Calculated properties

L12 TiAl₃ was studied in RPA on RPBE's orbitals, for r²SCAN's lowest face, where its surface energy in the random phase approximation equals 1.12 J m-2.
ScNiRh₂B (P4/mmm, no. 123) was studied in RPA on RPBE's orbitals, for r²SCAN's lowest face, where its surface energy in the random phase approximation equals 2.51 J m-2.
Cr3Si4 (I4/mmm) was studied in RPA on RPBE's orbitals, for r²SCAN's lowest face, where its surface energy in the random phase approximation equals 1.95 J m-2.
RbHf₂TaN₄ (P6̄m2, no. 187) was studied in RPA on RPBE's orbitals, for r²SCAN+rVV10's lowest face, where its surface energy in the random phase approximation equals 0.59 J m-2.
Within RPA on RPBE's orbitals, for r²SCAN's lowest face, YRu₂Al₂B (P4/mmm, no. 123) is found to have a surface energy in the random phase approximation of 1.73 J m-2.
LiScCuAl (F4̄3m, no. 216) was studied in RPA on RPBE's orbitals, for r²SCAN's lowest face, where its surface energy in the random phase approximation equals 1.50 J m-2.
LiAlC (F-43m) was studied in RPA on RPBE's orbitals, for r²SCAN's lowest face, where its surface energy in the random phase approximation equals 1.66 J m-2.
TaNbC₂ (R3̄m, no. 166) was studied in RPA on RPBE's orbitals, for r²SCAN's lowest face, where its surface energy in the random phase approximation equals 1.98 J m-2.
Ta4RhPt7 (C2) was studied in RPA on RPBE's orbitals, for r²SCAN's lowest face, where its surface energy in the random phase approximation equals 2.29 J m-2.
MgAuGa (F4̄3m, no. 216) was studied in RPA on RPBE's orbitals, for r²SCAN's lowest face, where its surface energy in the random phase approximation equals 0.94 J m-2.